Calculated properties

crystal, symmetry, case, functional, remark, result
zinc-blende GaP, F-43m, "Ge on P's site, charge -1, no free-carrier scattering, 1e20 defects/cm³, 300 K, relaxation-time approximation", r2SCAN + T-matrix and Boltzmann transport, this method missed its lab check on dopants that give free carriers; the defect's scattering is probably a little low, 50% accumulation frequency of the lattice thermal conductivity 1.8 THz; mean free path below which phonons carry 50% of the heat 650 nm
an O vacancy in amorphous Ga-Zn oxide (Ga:Zn = 1:5), -, 150-atom sample no. 5, DD-PBE0, a learned potential made the glass; not checked against measurements, "(+2/0) charge transition level below the conduction band minimum, between the most stable site of each charge state 0.57 eV"
pair of neutral Be and Co atoms in vacuum, -, "lowest-lying state found, classical elastic scattering, repulsive part of the interaction, vs. relative kinetic energy", scalar-relativistic LDA, not checked against measurements, momentum-transfer cross section at 100 eV 1.57 Å²; momentum-transfer cross section at 300 eV 0.866 Å²; momentum-transfer cross section at 1000 eV 0.368 Å²; momentum-transfer cross section at 3000 eV 0.147 Å²
bixbyite In2O3, Ia-3, "F on O's site next to Si on In's site, charge +2, on the In site with 6 O at 2.13 to 2.23 Å, atom: F with 3 In at 2.16 to 2.23 Å, 4 O at 2.64 to 2.79 Å and 1 Si at 2.80 Å, part of the defect", HSE06 ΔSCF on r2SCAN geometries, "such values missed their lab check, which had only other elements", F 1s core-level shift with respect to F_O in the +1 charge state 0.06 eV
"hydroxylated monoclinic HfO2(-111), with 2.3 terminal OH and 2.3 bridging OH per nm²", -, "O atom (in C9H17HfN2O3; bonded to O and C; one of 2 alike) of the adsorbed product of the step O-Hf(C5H5)(NMe2)2* + O3 → O-Hf(NMe2)2(C5H5O3)* (earlier: HfCp(NMe2)3 binds at O-H and loses NMe2 as HNMe2), coverage 0.76 per nm²", PBEsol ΔSCF on r2SCAN+rVV10 geometries, "its lab check passed, but had no case like this; the product may have lower forms; less sure, as electrons probably drifted into a level that the hole pulls down", "E_B(O 1s) (adsorbate-free surface E_vac = 0, calibrated to one experimental line) 538.45 eV; O 1s core-level shift with respect to the substrate line 3.10 eV"
adsorbate-free Mo(110), -, "surface Mo atom (bonded to 10 Mo, and to C and Si of the adsorbate; 0.1 Å above the adsorbate-free surface's top heavy atom) beside reacted SiMe3(NMe2) (split into C4H12NSi (on Mo) and CH3 (on Mo)), adsorbate coverage of 0.89 per nm²", r2SCAN ΔSCF on r2SCAN+rVV10 geometries, "its lab check passed, but had no case like this; other products may be lower", BE(Mo 3d5/2) relative to the Fermi edge with single-line experimental calibration 227.79 eV; Mo 3d5/2 core-level shift with respect to the substrate line -0.11 eV; initial-state term of ΔE_B(Mo 3d5/2) relative to the substrate line 0.02 eV; Mo 3d5/2 final-state shift vs. the substrate line -0.13 eV
orthorhombic NbNiAs, "Pnma, no. 62", "r²SCAN meta-GGA geometry, axes labelled c, a, b from longest to shortest", DFT (r2SCAN), -, ⟨v_F⟩ 4.32 ×10⁵ m/s
wurtzite GaN, -, "Li dopant on a Ga site, N↑ − N↓ equivalent to 2 μB at q = 0 and 1 μB at q = -1", HISS + one-dimensional multiphonon theory with HSE06 coupling, "from an extrapolated curve; near or past the s-wave limit, so it only shows fast capture; such values missed their lab check badly, and real capture can be far faster", "direct multiphonon hole capture cross-section at 300 K, charge state -1 4.6e-13 cm²"
2H-AlN, -, "Ge dopant on a N site, charge -1, atom: Al with 3 N at 1.89 to 1.90 Å and 1 Ge at 2.20 Å, 2.2 Å from the defect", DFT (r2SCAN), -, ground-state Bader charge of Al 2.33 e; Δq_Bader(Al) relative to the pristine bulk -0.08 e
pair of neutral In and Lu atoms in vacuum, -, "pair energy minus the sum of the isolated-atom energies, lowest state found", scalar-relativistic PBE0, not checked against measurements, pair potential V(r) at r = 1.5 Å 33.69 eV; pair potential V(r) at r = 1.6 Å 22.95 eV; pair potential V(r) at r = 1.8 Å 10.63 eV; pair potential V(r) at r = 2 Å 4.454 eV; pair potential V(r) at r = 2.2 Å 1.245 eV; pair potential V(r) at r = 2.4 Å -0.413 eV
clean Si(001)-2×1, -, "band of the Si-H stretch of SiH bonded to three Si (one mode per cell) at the reacting site after the step AsH3(g) → AsH2* + H* (at the two atoms of one dimer (bare Si and bare Si)), 2.4 nm² cell", rev-vdW-DF2, the product may have lower forms, ω_harm 2085 cm⁻¹
orthorhombic Pca2_1 ZrO2 with Al and Ga on 3.12% and 3.12% of the cation sites and compensating V_O on 1.56% of the O sites, -, "zero external stress, one Zr30AlGaO63 SQS supercell, one domain, index 1 for the long axis and 3 for the polar axis, pointing along P relative to fluorite", DFT (LDA), not checked against measurements; functionals disagree widely, piezoelectric coefficient e33 -1.79 C m⁻²